(110)-oriented Ta5W3 surface (P4/mmm, No. 123), film 6.8 angstroms in thickness by r2SCAN+SOC -> vacuum work function 4.86 eV
Cs2KNa3I6 (Cm, No. 8) by MACE-MPA-0 (machine-learned potential) -> Hill-averaged shear modulus GH 5.38 GPa, aggregate Young's modulus Y (VRH) 13.92 GPa, highest phonon frequency at q = 0 for the cell used in the calculation 143.9 cm^-1, energy relative to the composition-weighted average of CsK2I3 and CsNa2I3 in their P-3m1 forms 5.260 meV/atom, Hill-averaged Poisson ratio 0.293, speed of sound (longitudinal, polycrystalline) 2.272 km/s
tetragonal ZnV2O4, Cr on the vanadium site, 1-in-8 replacement by DFT (PBEsol) -> substitution energy 0.89 eV
Ca2MgCu4Si3 (C222, No. 21), Y on the Ca site, 1-in-6 replacement by DFT (PBEsol) -> substitution energy -0.86 eV
YCu6O8Cl (Fm-3m, No. 225), Ni on the Cu site, 1-in-12 replacement by HSE06 hybrid DFT (remark: doubtful: it includes the strain energy of another functional's geometry) -> substitution energy -1.40 eV
BiGaSnTe (R3m, No. 160), freestanding sheet, 2 ML by r2SCAN meta-GGA (remark: doubtful: the gap is so narrow that the bands may be crossed or inverted) -> calculated energy band gap 0.12 eV
TaW8Mo3 (C2/m, No. 12), neutral Ta-on-Mo antisite (next to 2 Mo and 6 W), pure-element reservoirs, 36-atom supercell by HSE06 hybrid DFT (remark: doubtful: it includes the strain energy of another functional's geometry) -> formation energy -0.51 eV
Li2TlAsSe2S2 (Fmm2, No. 42) by MS-PBEl (remark: doubtful: it relaxed to a cell whose proportions differ from the given one's by over 8%) -> mean atomic volume 25.2 Å³ per atom
CaAu2SiGe (Fmm2, No. 42) by mBEEF (remark: doubtful: it includes the strain energy of another functional's geometry) -> energy relative to the composition-weighted average of CaAu2Ge2 and CaAu2Si2 in their I4/mmm forms 4.535 meV/atom
dicalcium stannate (Ca2SnO4) (Pbam, No. 55), Mg on the Sn site, 1-in-4 replacement by HSE06 hybrid DFT (remark: doubtful: the cell isn't fully relaxed) -> calculated largest eigenvalue gap in the neighborhood of the Fermi level 3.075 eV, calculated highest occupied to lowest unoccupied eigenvalue gap 1.188 eV, net spin magnetisation per cell 2 μB, maximum atom-resolved spin moment 0.756 μB; vs measured: undoped Ca2SnO4 (Pbam): band gap 5.05 eV
ZrTi5C6 (C2/m), neutral Ti vacancy (site 2 of 3), 36-atom cell by optB88-vdW -> near-Fermi-level density of states (DOS, window half-width ≈ 0.4 eV) 0.259 states/eV per atom
MnPt4Pd3 (C2/m), Fe substituting for Pd (next to 4 Mn and 8 Pt), 1 in 12 by SevenNet-0 (machine-learned potential) -> substitution energy 0.41 eV
Ta4AlC3 MAX phase, Cl on the C site (site 1 of 2), with 16.7% chlorine by DFT (PBEsol) -> near-Fermi-level density of states (DOS, window half-width ≈ 0.4 eV) 0.358 states/eV per atom
Li3IrO4 (P-1) by HSE06 hybrid DFT -> calculated highest occupied to lowest unoccupied eigenvalue gap 2.043 eV, maximum atom-resolved spin moment 1.192 μB
(001)-oriented Pt2GaSi surface (P21/m, No. 11), film 18.7 angstroms in thickness by r2SCAN meta-GGA -> vacuum work function 4.19 eV
Zr5RuSb3 (P63/mcm) by optB88-vdW -> near-Fermi-level density of states (DOS, window half-width ≈ 0.4 eV) 0.783 states/eV per atom